First-principles data

## Ba2ZrNbO6 (No. 123), neutral V_Ba, supercell of 30 atoms
PBE results
average nearest-neighbor outward relaxation at the defect site: 0.075 angstrom
maximum change in position of a host atom: 0.145 angstrom

## ullmannite (NiSbS), neutral Sb_S, supercell of 24 atoms
r2SCAN results
average nearest-neighbor outward relaxation at the defect site: 0.126 angstrom
maximum change in position of a host atom: 0.165 angstrom

## BaZrO3 (No. 65), neutral V_Zr, +0.8% biaxial strain in the (110) plane, 30-atom supercell
PBE results
average nearest-neighbor outward relaxation at the defect site: 0.149 angstrom
maximum change in position of a host atom: 0.280 angstrom

## WMoS2Se2 (P3m1), neutral W-on-Mo antisite, 24-atom cell
PBE+D3(BJ) results
average nearest-neighbor outward relaxation at the defect site: 0.002 angstrom
maximum change in position of a host atom: 0.005 angstrom

## GeS (R3m), neutral Ge vacancy, 32-atom cell
PBEsol results
average nearest-neighbor outward relaxation at the defect site: 0.030 angstrom
maximum change in position of a host atom: 0.108 angstrom

## TaWS4 (P-6m2), neutral S vacancy (next to 3 Ta), 24-atom cell
PBE+D3(BJ) results
average nearest-neighbor outward relaxation at the defect site: 0.144 angstrom
maximum change in position of a host atom: 0.303 angstrom

## Ba2NbTiO6 (No. 123), neutral V_O (next to 1 Nb and 1 Ti), supercell of 30 atoms
PBEsol results
average nearest-neighbor outward relaxation at the defect site: 0.056 angstrom
maximum change in position of a host atom: 0.069 angstrom

## TaNbCN (No. 156), neutral V_Nb, supercell of 36 atoms
PBEsol results
average nearest-neighbor outward relaxation at the defect site: 0.134 angstrom
maximum change in position of a host atom: 0.336 angstrom

## PbSi5C6 (No. 156), neutral Pb_Si (site 5 of 5), supercell of 36 atoms
PBE results
average nearest-neighbor outward relaxation at the defect site: 0.278 angstrom
maximum change in position of a host atom: 0.361 angstrom

## Si3CGe2 (No. 119), neutral C_Si (next to 4 Ge), supercell of 30 atoms
PBEsol results
average nearest-neighbor outward relaxation at the defect site: -0.285 angstrom
maximum change in position of a host atom: 0.285 angstrom

## Lu3InN4 (No. 12), neutral V_In, supercell of 32 atoms
PBEsol results
average nearest-neighbor outward relaxation at the defect site: 0.143 angstrom
maximum change in position of a host atom: 0.156 angstrom

## 4H-Ge, neutral V_Ge (site 1 of 2), supercell of 32 atoms
r2SCAN results
average nearest-neighbor outward relaxation at the defect site: -0.158 angstrom
maximum change in position of a host atom: 0.353 angstrom

## CaMnSi (P4/nmm), neutral Si vacancy, 24-atom cell
PBEsol results
average nearest-neighbor outward relaxation at the defect site: -0.033 angstrom
maximum change in position of a host atom: 0.067 angstrom

## Zr2Ti2CN3 (R3m), neutral N vacancy (next to 3 Ti and 3 Zr), 32-atom cell
r2SCAN results
average nearest-neighbor outward relaxation at the defect site: 0.060 angstrom
maximum change in position of a host atom: 0.098 angstrom

## PbSnSTe (No. 160), neutral V_Te, supercell of 28 atoms
PBE results
average nearest-neighbor outward relaxation at the defect site: -0.092 angstrom
maximum change in position of a host atom: 0.403 angstrom

## Hf2SnSiO8 (No. 119), neutral V_Si, supercell of 48 atoms
PBE results
average nearest-neighbor outward relaxation at the defect site: 0.375 angstrom
maximum change in position of a host atom: 0.468 angstrom

## Mg2SiO4 (Fd-3m), neutral Mg vacancy, 28-atom cell
PBE results
average nearest-neighbor outward relaxation at the defect site: 0.096 angstrom
maximum change in position of a host atom: 0.138 angstrom

## SnSi7 (No. 115), neutral V_Si (site 3 of 4), supercell of 32 atoms
PBE results
average nearest-neighbor outward relaxation at the defect site: -0.132 angstrom
maximum change in position of a host atom: 0.165 angstrom

## ScAlN2 (No. 47), neutral V_Sc, +1.6% biaxial strain in the (100) plane (cubic {110}), 64-atom supercell
PBEsol results
average nearest-neighbor outward relaxation at the defect site: 0.051 angstrom
maximum change in position of a host atom: 0.465 angstrom

## Ge4Si (No. 12), neutral Si_Ge (site 4 of 4), supercell of 30 atoms
PBE results
average nearest-neighbor outward relaxation at the defect site: -0.044 angstrom
maximum change in position of a host atom: 0.047 angstrom

## C15 TiCo2 (Fd-3m), neutral Ti vacancy, 24-atom cell
PBEsol results
average nearest-neighbor outward relaxation at the defect site: -0.036 angstrom
maximum change in position of a host atom: 0.253 angstrom

## ZrTiS4 (No. 164), neutral V_Zr, supercell of 24 atoms
PBE+D3(BJ) results
average nearest-neighbor outward relaxation at the defect site: -0.041 angstrom
maximum change in position of a host atom: 0.044 angstrom

## Ga6AlAs7 (No. 8), neutral Al_Ga (site 1 of 6), supercell of 42 atoms
PBEsol results
average nearest-neighbor outward relaxation at the defect site: 0.004 angstrom
maximum change in position of a host atom: 0.004 angstrom

## LaYNb2O8 (No. 5), neutral V_O (site 2 of 4), supercell of 24 atoms
PBEsol results
average nearest-neighbor outward relaxation at the defect site: 0.028 angstrom
maximum change in position of a host atom: 0.183 angstrom